Calculated properties

tetragonal ordered Ba$_{0.5}$Sr$_{0.5}$O [P4/mmm] was studied in hybrid DFT (HSE06), where its calculated band gap equals 3.60 eV.
Within r²SCANh, InAl3N3P [Pm] (-2.25% biaxial strain in the (001) plane) is found to have a calculated band gap of 0.66 eV.
tetragonal Al$_4$C$_2$SSe [I$\bar{4}$] was studied in r²SCAN+rVV10, where its calculated band gap equals 1.83 eV.
WTi2Si6 [C222] (on the lattice of WMo2Si6) was studied in mBEEF, where its calculated band gap equals 0.00 eV.